Computed values

the reaction SiH3CH3* → CH3* + SiH3* on Si-terminated CoSi2(111) precovered with 1.3 iPr-amd per nm², 1.49 nm² cell, iPr-amd: N,N'-diisopropylacetamidinate by optB88-vdW//rev-vdW-DF2 (remark: the same calculation in rev-vdW-DF2 missed its lab check on clean surfaces' barriers) => Ea from the adsorbed reactant 1.94 eV, reverse Ea relative to isolated adsorbed products 2.28 eV, TS energy vs. gas-phase reactant 1.56 eV
aqueous SiF₃-OSiH₃ + HF reaction (Si–O cleavage, SiO₂ cluster model), 1 M etchant, no further explicit water, associative path by r²SCAN-D4/SMD//B3LYP-D4 (remark: this method missed its lab check) => relative Gibbs energy of the pre-reactive complex (25 °C, separated reactants as zero) 12.2 kJ mol⁻¹, Gibbs free energy of the first transition state (Si-F bond formation and H transfer) relative to the separated reactants at 25 °C 92.6 kJ mol⁻¹, Gibbs free energy of the intermediate (adduct) relative to the separated reactants at 25 °C 13.3 kJ mol⁻¹, ΔG(separated reactants → product complex) at 25 °C 12.6 kJ mol⁻¹
Si0.5Ge0.5(100)-(2×1), with one H on each dimer atom, etch step (*Ge)(*Si)Si(OH)2 + H2O(g) + H2O(g) → (*Ge)Si(OH)3 + *SiH + H2O(g) (H2O breaking the Si-Si back bond, with a second H2O as the proton's relay; once the site has reacted with 1 H2O), at the Si that starts bonded to O at 1.64, O at 1.65, Si at 2.36 and Ge at 2.41 Å, whose 2.36 Å bond breaks, 1.22 nm² cell by r²SCAN+rVV10 (remark: one random arrangement of the alloy) => ZPE correction to the coadsorption energy of both molecules before reaction 0.21 eV
atomic F adsorbate on Si-terminated t-WSi₂(112) with 14.5 preadsorbed Si/nm², slab cell with a surface area of 1.24 nm² by optB88-vdW//rev-vdW-DF2 (remark: the same calculation in rev-vdW-DF2 missed its lab check on clean surfaces; the surface itself rearranges; the search may have missed a lower arrangement of the layer) => energy of adsorption (negative = exothermic) -5.75 eV, ΔΔE_ads vs. clean surface (positive = weaker binding) -0.12 eV
cation-codoped polar orthorhombic Hf₀.₅Zr₀.₅O₂ containing Mg (6.25% of cation sites) and Ta (12.5% of cation sites), stress-free, one Hf₁₃Zr₁₃Ta₄Mg₂O₆₄ SQS, monodomain, 1 = long axis, 3 = polarization direction with fluorite as the nonpolar reference by r²SCAN+rVV10 (remark: not checked against measurements) => 33 component of the piezoelectric stress tensor e -1.56 C/m², 31 component of the piezoelectric stress tensor e -2.05 C/m², 32 component of the piezoelectric stress tensor e -1.70 C/m², 15 component of the piezoelectric stress tensor e -0.28 C/m², 24 component of the piezoelectric stress tensor e 0.65 C/m²
aqueous [Ru(C10H12N2O8)(H2O)]²⁻, octahedral, singlet, ligand bound by 2 amine N and 3 carboxyl O; ligand, in any protonation state: ethylenediaminetetraacetate by B3LYP-D4/C-PCM with no outer waters => r_min(Ru–N_amine) 2.072 angstrom, maximum Ru–N_amine distance 2.156 angstrom, minimum Ru–O_carboxyl bond distance 2.099 angstrom, longest bond distance between Ru and a carboxyl O of the ligand 2.142 angstrom, Ru–O(H2O) bond length 2.195 angstrom
bare (101) surface of anatase TiO₂, ordered monolayer of the carboxylic acid C8H8O2 (R-COOH → RCOO* + H*, R = benzyl, H* on a surface anion), surface density 3.45 molecules per nm², 2 in each cell by rev-vdW-DF2 => average number of bonds formed with the substrate 1.5 per molecule, mean O_ads–Ti_surf bond length 2.04 angstrom
Nb(110) surface carrying 1.1 adsorbed oxygen atoms per nm², with no termination before adsorption, reaction 1/2 O2(g) → O(surface), 0.92 nm² slab cell by r²SCAN+rVV10 (remark: this method missed its lab check) => mean ΔE_rxn from zero up to this coverage -5.16 eV
clean GaN(0001)-2×2 with Ga adatoms, reaction Al(CH3)3(g) → Al(CH3)2* + CH3* (dissociative adsorption; Al(CH3)2 goes to the Ga rest atom and CH3 to the Ga adatom) at an adatom and the nearest rest atom (bare Ga and bare Ga), 1.05 nm² cell by ωB97M-V//r²SCAN+rVV10 (remark: r2SCAN+rVV10 missed its lab check on barriers; a higher saddle may lie on the way; the saddle covers only a later part of the step; the saddle covers only part of the step) => reverse activation energy 0.19 eV
gas-phase oxidative addition Rh(hfac)(CO)₂ + HI → RhH(hfac)I(CO)₂, hfac: hexafluoroacetylacetonate by ωB97M-V//ωB97X-D3(BJ) => Eckart tunnelling factor κ at 100 °C for the highest TS 1, Eckart tunnelling factor κ at 200 °C for the highest TS 1, Eckart tunnelling factor κ at 300 °C for the highest TS 1, Eckart tunnelling factor κ at 400 °C for the highest TS 1
Mn substituting for Al at the coincidence θ-CuAl₂–TaN interface (Al-terminated CuAl₂(001), N-terminated WC-type TaN(0001)), solute coverage 1 atom per 1.08 nm², 3:15 coincidence cell, 15° rotation, TaN strained 0.1% and -3.7% by PBEsol (remark: the same calculation in r2SCAN missed its lab check; an idealized interface, with no sites tried inside the TaN; may depend strongly on the coverage; the conductor would break within itself first; the fracture surfaces are metastable) => change in Griffith work of interfacial separation per solute atom (Rice-Wang, negative if embrittling), solute on the CuAl₂ fracture surface -0.41 eV
amorphous Ga-Zn oxide (Ga:Zn = 1:2), O atom (bonded to 1 Ga and 3 Zn; 3.30 Å from the defect) at an O vacancy (charge +2; the missing O was bonded to 3 Zn; nearest metals Zn at 1.8 Å, Zn at 1.9 Å, Ga at 3.0 Å, Ga at 3.1 Å and Ga at 3.2 Å) by r²SCAN (remark: such values missed their lab check; a learned potential made the glass; includes a lasting rearrangement of the glass) => nuclear quadrupole coupling constant C_Q of ¹⁷O -1.92 MHz, asymmetry parameter η of the electric field gradient tensor 0.50
gaseous Ta(CH3O)(CO)4 by ωB97X-D3(BJ) => electric dipole magnitude 3.85 D
vitreous GeSe, reaction Ge-Ge + H2S → Ge-SH + H-Ge of one molecule with one Ge-Ge bond, at one 2.6 Å bond picked as typical, with the attacked Ge bonded to 3 Se and 1 Ge, and the leaving Ge to 2 Se and 1 Ge at angles of 94° and 103° to the bond, before the molecule comes by r²SCAN+rVV10 (remark: a learned potential made the glass) => atoms-in-molecules (AIM) charge on the Ge undergoing attack 0.64 e, net Bader charge on the departing Ge 0.52 e
wurtzite BeO in P63mc, B on O's site, charge -3, no free-carrier scattering, averaged over directions by HSE06 (partly with r²SCAN force constants) + T-matrix and Boltzmann transport (remark: the same calculation in r2SCAN missed its lab check on dopants that give free carriers; the defect's scattering is probably a little low) => κL at 300 K with 1 × 10¹⁷ defects/cm³ 381 W m-1 K-1, κph (T = 300 K, n_def = 1 × 10¹⁸ cm⁻³) 373 W m-1 K-1, 300 K lattice thermal conductivity at a defect density of 1E19 cm-3 308 W m-1 K-1, phonon thermal conductivity at 300 K and a defect density of 1 × 10²⁰ cm⁻³ 146 W m-1 K-1, κph (T = 300 K, n_def = 1 × 10²¹ cm⁻³) 50.8 W m-1 K-1
the reaction SiH3Cl* → SiH2Cl* + H* on Si-terminated tetragonal MoSi2(112) precovered with 2.4 (CH3)3CN per nm², 1.65 nm² cell by harmonic transition-state theory on optB88-vdW//rev-vdW-DF2 (remark: the same calculation in rev-vdW-DF2 missed its lab check on clean surfaces' barriers) => log10(kf/s⁻¹) at 200 °C 4.4, log10(kf/s⁻¹) at 300 °C 5.5, log10(kf/s⁻¹) at 400 °C 6.3, common logarithm of the rate constant of the back reaction in s⁻¹ per site, at 300 °C and unit coverages 0.1, log10 of the unblocked reaction probability per gas-surface encounter at 300 °C (no blocking by the layer) -5.9
4H-SiC, silicon-site vanadium adjacent to carbon-site fluorine, 4H polytype, charge -1, spin 3/2, on the hexagonal site of Si and the quasi-cubic site of C, about Cs symmetry, nucleus: F with 1 Si at 1.62 Å and 1 V at 1.97 Å, part of the defect, 1.97 Å from the atom with the most spin by PBEsol on HSE06 geometries => atomic spin population (Voronoi partitioning) 0.077 electrons
ordered Hf₀.₅Zr₀.₅O₂ in Pc, titanium-nitrogen pair (TiHf–NO), ordered alloy, lowest-energy configuration for each charge state by r²SCAN (remark: not checked against measurements) => relaxation volume in charge state -1 with the Fermi level at the valence band maximum -1.1 Å^3, ΔV_rel (q = -1, EF = EC) -3.2 Å^3, dE_f/dε_∥ ((001) biaxial strain, tension positive, charge state -1, EF = E_VBM) 39 meV/%, ∂E_form/∂ε for [100] uniaxial loading with free lateral relaxation, tensile strain positive, charge -1, Fermi energy at the VBM 23 meV/%
the gas-phase dissociative electron attachment e⁻ + TeCl(NEt2) → Te(NEt2) + Cl⁻ by PBE0-D3(BJ)//ωB97X-D3(BJ) (remark: not checked against measurements) => thermochemical threshold Eth(0 K) -0.77 eV
CuAl in C2/m, F at a vacancy of Cu near Cu on Al's site, replacing one 4i Al atom whose nearest neighbor is Cu at 2.43 Å, cell with β = 125° by PBEsol (remark: not checked against measurements) => formation energy relative to that of off-center F on Al's site, at the 4i Al site whose nearest neighbor is Cu at 2.43 Å -0.38 eV
θ-Al₂O₃, nitrogen-magnesium pair (NO–MgAl), energetically preferred configuration in each charge state by DD-r²SCAN (remark: the pair may not be bound; not checked against measurements) => acceptor level (0/−) above Ev 2.75 eV, d(ET − EV)/dp, 0/-1 level -3 meV/GPa, pressure coefficient of the depth of the (0/-1) charge transition level below the conduction band edge 48 meV/GPa
a-InGaZnO (In:Ga:Zn = 1:3:2), O atom (bonded to 2 Ga and 1 Zn; 3.62 Å from the defect) at an O vacancy holding one H (charge -1; as H on metal; the missing O was bonded to 2 Ga and 2 Zn; nearest metals Ga at 1.8 Å, Zn at 2.2 Å, Ga at 2.4 Å, Zn at 3.3 Å and Ga at 3.6 Å) by HSE06 on r²SCAN geometries (remark: such values missed their lab check; a learned potential made the glass; metals trap two of the electrons, and in HSE06 such forms are almost never as stable as charge +1) => nuclear quadrupole coupling constant C_Q of ¹⁷O 4.60 MHz
zinc blende GaP in F-43m, gallium-site copper (CuGa), charge 0, spin 1, about C3v symmetry, nucleus: Ga with 4 P at 2.36 to 2.38 Å, 3.81 Å from the atom with the most spin, mean of 6 alike by HSE06 (remark: sensitive to the k-mesh; the isotropic part lacks core polarization) => ⁶⁹Ga isotropic hyperfine coupling -13.1 MHz, axial hyperfine coupling constant b of ⁶⁹Ga (with A∥ = a + 2b) 3.12 MHz
a-InGaZnO (In:Ga:Zn = 4:2:3), In atom (neighbours O at 2.06, 2.07, 2.10, 2.15 and 2.34 Å; nearest metal Ga at 2.97 Å; 4.13 Å from the defect) at an O vacancy with one H 3.1 Å away (charge 0; as H on metal; the missing O was bonded to 1 In, 1 Ga and 2 Zn; the metals nearest to the vacant site are Zn at 1.9 Å, In at 2.2 Å, In at 2.4 Å, Ga at 2.7 Å and Ga at 3.4 Å) by LAK on r²SCAN geometries (remark: not checked against measurements; a learned potential made the glass; it may ionize in a larger cell; the isotropic part lacks core polarization; this form is never the stable one in HSE06) => isotropic hyperfine constant A_iso of ¹¹⁵In 109 MHz, A_min(¹¹⁵In) (hyperfine principal value of smallest magnitude) 105 MHz, ¹¹⁵In hyperfine coupling tensor principal component (intermediate in magnitude) 106 MHz, ¹¹⁵In hyperfine coupling tensor principal component (largest in magnitude) 115 MHz